DFT results

HgAuLi3Hf (space group No. 156)
functional: DFT (PBEsol)
density ρ: 9.195 g/cm3
average nearest-neighbour interatomic distance: 2.734 Å
a-axis lattice constant: 4.662 Å
c: 5.726 Å
average nearest-neighbor distance around Au (CN = 10): 2.899 Å
average nearest-neighbor distance around Li (CN = 10): 2.974 Å

(110) MgSrBa2 surface (space group No. 99), slab thickness = 6.0 Å
functional: HSE06 hybrid DFT
remark: doubtful: it includes the strain energy of another functional's geometry
γ_surf: 0.33 J m⁻²

(110) NiRhMo2 surface (space group No. 47), slab thickness = 8.8 Å
functional: DFT (PBEsol)
D(E) averaged from about 0.2 eV below to about 0.2 eV above EF: 0.971 states/eV per atom

In2AlNAs2 (space group P3m1), (11-20) surface, 7.9 Å film
functional: DFT (PBEsol)
calculated direct gap Eg,dir: 0.617 eV